{"compound": "unpassivated silicon (100) in the p(2×2) tilted-dimer structure", "system": "C atom (bonded to O and W, and to Si of the surface) of intact adsorbed W(CO)6, 0.85 nm⁻² coverage", "method": "HSE06 ΔSCF on r2SCAN+rVV10 geometries", "remark": "its lab check passed, but had no case like this; at best metastable, as a reacted form is lower; less sure, as electrons probably drifted into a level that the hole pulls down", "E_B(C 1s) (adsorbate-free surface E_vac = 0, calibrated to one experimental line) [eV]": 290.74}
{"compound": "clean α-Al2O3(0001)", "system": "C atom (in C4H12NSi; bonded to 2 H, N and C; one of 2 alike) of reacted SiH3(NEt2) (split into C4H12NSi (on Al and O) and H (on Al)), 0.73 nm⁻² coverage", "method": "r2SCAN ΔSCF on r2SCAN+rVV10 geometries", "remark": "its lab check passed, but had no case like this; other products may be lower", "E_B(C 1s) (adsorbate-free surface E_vac = 0, calibrated to one experimental line) [eV]": 291.04}
{"compound": "amorphous SiO2 with 4.1 OH per nm²", "system": "C atom (in C8H11O2Si; bonded to H and 2 C; one of 5 alike) of the adsorbed product of the step O-H* + SiPh(OMe)3 → O-SiPh(OMe)2* + MeOH, coverage 0.69 per nm²", "method": "HSE06 ΔSCF on r2SCAN+rVV10 geometries", "remark": "its lab check passed, but had no case like this; one small patch, and a learned potential made the glass; the surface is metastable, as it has a lower form; the product may have lower forms", "E_B(C 1s) (adsorbate-free surface E_vac = 0, calibrated to one experimental line) [eV]": 289.84}
{"compound": "bare Cu(111)", "system": "C atom (bonded to 3 H and S) of intact adsorbed MeSO3H, coverage 1.14 per nm²", "method": "r2SCAN ΔSCF on r2SCAN+rVV10 geometries", "remark": "its lab check passed, but had no case like this", "carbon 1s electron binding energy below the Fermi level after calibration against a single experimental peak [eV]": 285.68}
{"compound": "gaseous triethylamine (NEt3)", "system": "C atom (bonded to 2 H, N and C; one of 3 alike), isolated molecule", "method": "RPBE ΔSCF on r2SCAN+rVV10 geometries", "E_B(C 1s) (E_vac = 0, calibrated to one experimental line) [eV]": 290.98, "shift in C 1s core ionisation energy relative to carbon attached to 4 H in CH4 gas [eV]": 0.14}
{"compound": "clean monoclinic HfO2(-111) surface", "system": "C atom (bonded to 3 H and N, and to Hf of the surface) of intact adsorbed HfCp(NMe2)3, 0.76 nm⁻² coverage", "method": "PBEsol ΔSCF on r2SCAN+rVV10 geometries", "remark": "its lab check passed, but had no case like this", "E_B(C 1s) (adsorbate-free surface E_vac = 0, calibrated to one experimental line) [eV]": 290.87}
{"compound": "bare TiN(100)", "system": "C atom (bonded to 3 C, and to Ti of the surface) of intact adsorbed benzaldehyde, coverage 0.86 per nm²", "method": "PBEsol ΔSCF on r2SCAN+rVV10 geometries", "remark": "its lab check passed, but had no case like this", "carbon 1s electron binding energy below the Fermi level after calibration against a single experimental peak [eV]": 285.10}
{"compound": "Ir(111)-(2×2)-O (θ = 1/4, fcc sites)", "system": "C atom (bonded to 2 F and C, and to O of the surface) of intact adsorbed hexafluorobutadiene, 0.98 nm⁻² coverage", "method": "PBEsol ΔSCF on r2SCAN+rVV10 geometries", "remark": "its lab check passed, but had no case like this; at best metastable, as a reacted form is lower; a bond of the surface opens", "carbon 1s electron binding energy below the Fermi level after calibration against a single experimental peak [eV]": 289.24}
{"compound": "bare Ru(0001)", "system": "C atom (in C14H17Ru; bonded to H, 2 C and Ru, and to 2 Ru of the surface) of the adsorbed product of the step Ru(EtCp)2 → C14H17Ru* + H* (Ru(EtCp)2 dissociates at a C-H bond of an ethyl's CH3), coverage 0.99 per nm²", "method": "RPBE ΔSCF on r2SCAN+rVV10 geometries", "remark": "its lab check passed, but had no case like this; the product may have lower forms", "carbon 1s electron binding energy below the Fermi level after calibration against a single experimental peak [eV]": 285.41}
{"compound": "hydroxylated (-111) face of monoclinic-phase ZrO2 bearing 4.5 bridging OH groups per square nanometer", "system": "C atom (in C3H5O2; bonded to 3 H and C) of reacted EtCOOH (split into C3H5O2 (on Zr) and H (on O)), 0.75 nm⁻² coverage", "method": "r2SCAN ΔSCF on r2SCAN+rVV10 geometries", "remark": "its lab check passed, but had no case like this; other products may be lower", "E_B(C 1s) (adsorbate-free surface E_vac = 0, calibrated to one experimental line) [eV]": 289.56}
{"compound": "bare NiAl(110) surface", "system": "C atom (bonded to 3 H and C; 4.0 Å above the adsorbate-free surface's top heavy atom) of intact adsorbed iPrOH, 1.08 nm⁻² coverage", "method": "RPBE ΔSCF on r2SCAN+rVV10 geometries", "remark": "its lab check passed, but had no case like this; the hole is probably overscreened in this small cell; a charge-transfer final state, so the main line may lie higher", "carbon 1s electron binding energy below the Fermi level after calibration against a single experimental peak [eV]": 286.00}
{"compound": "β-Si3N4(0001) surface with 6.0 NH2 and 6.0 NH groups per nm²", "system": "C atom (in C10H24MoN3; bonded to N and 3 C; one of 2 alike) of the adsorbed product of the step N-H* + Mo(NtBu)2(NMe2)2 → N-Mo(NtBu)2(NMe2)* + HNMe2, 0.67 nm⁻² coverage", "method": "PBEsol ΔSCF on r2SCAN+rVV10 geometries", "remark": "its lab check passed, but had no case like this; the product may have lower forms", "E_B(C 1s) (adsorbate-free surface E_vac = 0, calibrated to one experimental line) [eV]": 290.30}
{"compound": "gaseous tetrakis(diethylamido)zirconium (Zr(NEt2)4)", "system": "C atom (bonded to 2 H, N and C; one of 8 alike), in the isolated-molecule limit", "method": "HSE06 ΔSCF on r2SCAN+rVV10 geometries", "remark": "its lab check passed, but lacked some of these elements", "E_B(C 1s) (E_vac = 0, calibrated to one experimental line) [eV]": 290.73, "shift in C 1s core ionisation energy relative to carbon attached to 4 H in CH4 gas [eV]": -0.11}
{"compound": "gaseous (benzene)(1,3-cyclohexadiene)ruthenium (Ru(C6H6)(chd))", "system": "C atom (bonded to H, 2 C and Ru; C-C 1.42 to 1.43 Å, C-Ru 2.13 Å; one of 2 alike), in the isolated-molecule limit", "method": "PBEsol ΔSCF on r2SCAN+rVV10 geometries", "remark": "its lab check passed, but lacked some of these elements", "E_B(C 1s) (E_vac = 0, calibrated to one experimental line) [eV]": 289.85, "shift in C 1s core ionisation energy relative to carbon attached to 4 H in CH4 gas [eV]": -0.99}
{"compound": "gaseous (di-sec-butylamino)silane (SiH3(NsBu2))", "system": "C atom (bonded to 3 H and C; C-C 1.53 Å; one of 2 alike), in the isolated-molecule limit", "method": "RPBE ΔSCF on r2SCAN+rVV10 geometries", "E_B(C 1s) (E_vac = 0, calibrated to one experimental line) [eV]": 290.06, "shift in C 1s core ionisation energy relative to carbon attached to 4 H in CH4 gas [eV]": -0.78}
{"compound": "0.5 ML O(3-fold hollow)/Mo(110)-(2×1)", "system": "C atom (bonded to 3 H and N; one of 6 alike) of intact adsorbed ZrCp(NMe2)3, 0.89 nm⁻² coverage", "method": "PBEsol ΔSCF on r2SCAN+rVV10 geometries", "remark": "its lab check passed, but had no case like this; at best metastable, as a reacted form is lower", "carbon 1s electron binding energy below the Fermi level after calibration against a single experimental peak [eV]": 285.18}
{"compound": "bare amorphous InGaZnO4 substrate", "system": "C atom (bonded to 3 H and Si; one of 2 alike) of intact adsorbed SiMe2(NMe2)2, 0.86 nm⁻² coverage", "method": "HSE06 ΔSCF on r2SCAN+rVV10 geometries", "remark": "its lab check passed, but had no case like this; one small patch, and a learned potential made the glass", "E_B(C 1s) (adsorbate-free surface E_vac = 0, calibrated to one experimental line) [eV]": 290.84}
{"compound": "bare RuAl(110) surface", "system": "C atom (in C6H18N3Sn; bonded to 3 H and N; C-N 1.47 Å) of reacted Sn(NMe2)4 (split into C6H18N3Sn (on Al and Ru) and C2H6N (on Al and Ru)), 1.00 nm⁻² coverage", "method": "r2SCAN ΔSCF on r2SCAN+rVV10 geometries", "remark": "its lab check passed, but had no case like this; other products may be lower", "carbon 1s electron binding energy below the Fermi level after calibration against a single experimental peak [eV]": 285.18}
{"compound": "bare W(110)", "system": "C atom (in C6H17N3Si; bonded to 3 H and N; C-N 1.47 Å; one of 4 alike) of reacted SiH(NMe2)3 (split into C6H18N3Si (on W) and H (on W)), coverage 0.88 per nm²", "method": "PBEsol ΔSCF on r2SCAN+rVV10 geometries", "remark": "its lab check passed, but had no case like this; other products may be lower", "carbon 1s electron binding energy below the Fermi level after calibration against a single experimental peak [eV]": 285.57}
{"compound": "bare Si0.5Ge0.5(100) in the p(2×2) buckled-dimer reconstruction", "system": "C atom (bonded to H, N and C; one of 2 alike) of intact adsorbed pyridine, 0.82 nm⁻² coverage", "method": "HSE06 ΔSCF on r2SCAN+rVV10 geometries", "remark": "one random arrangement of the alloy; less sure, as electrons probably drifted into a level that the hole pulls down", "E_B(C 1s) (adsorbate-free surface E_vac = 0, calibrated to one experimental line) [eV]": 291.04}
{"compound": "gaseous butylphosphonic acid (BuPO3H2)", "system": "C atom (bonded to 2 H, C and P), in the isolated-molecule limit", "method": "r2SCAN ΔSCF on r2SCAN+rVV10 geometries", "E_B(C 1s) (E_vac = 0, calibrated to one experimental line) [eV]": 290.85, "shift in C 1s core ionisation energy relative to carbon attached to 4 H in CH4 gas [eV]": 0.01, "initial-state component of the C 1s binding energy shift with respect to C coordinated by 4 H atoms in gaseous CH4 [eV]": 0.99, "final-state effect on the C 1s core-electron binding energy shift from C bonded to 4 H in gaseous CH4 [eV]": -0.98}
{"compound": "bare GaAs(110) surface", "system": "C atom (in C6H18HfN3; bonded to 3 H and N; one of 6 alike) of the adsorbed product of the step Hf(NMe2)4 → Hf(NMe2)3* + NMe2*, 0.74 nm⁻² coverage", "method": "r2SCAN ΔSCF on r2SCAN+rVV10 geometries", "remark": "its lab check passed, but had no case like this; the product may have lower forms", "E_B(C 1s) (adsorbate-free surface E_vac = 0, calibrated to one experimental line) [eV]": 290.65}
{"compound": "bare AlN(10-10)", "system": "C atom (bonded to 3 H and Si; C-Si 1.85 Å) of intact adsorbed SiMe2(NMe2)2, coverage 1.08 per nm²", "method": "PBEsol ΔSCF on r2SCAN+rVV10 geometries", "remark": "its lab check passed, but had no case like this; at best metastable, as a reacted form is lower", "E_B(C 1s) (adsorbate-free surface E_vac = 0, calibrated to one experimental line) [eV]": 289.96}
{"compound": "gaseous bis(cyclopentadienyl)ruthenium (RuCp2)", "system": "C atom (bonded to H, 2 C and Ru; one of 10 alike), in the isolated-molecule limit", "method": "RPBE ΔSCF on r2SCAN+rVV10 geometries", "remark": "its lab check passed, but lacked some of these elements", "E_B(C 1s) (E_vac = 0, calibrated to one experimental line) [eV]": 290.02, "shift in C 1s core ionisation energy relative to carbon attached to 4 H in CH4 gas [eV]": -0.82}